According to DFT-r2SCAN, an InHf₃N₂(101̄0) slab [P6₃/mmc] has a WF of 3.42 eV.
According to DFT-r2SCAN, Zr₆Pd₇Sn₁₀ [C222] has a bulk elastic modulus of 109 GPa.
At the r²SCAN+rVV10 level, Bi₂O₂(SO₃) [P1] shows an E_form of -1.38 eV atom⁻¹.
At the DFT-r2SCAN level, AlTi36N40 [P4] shows an average volume per atom of 9.7 Å³ per atom.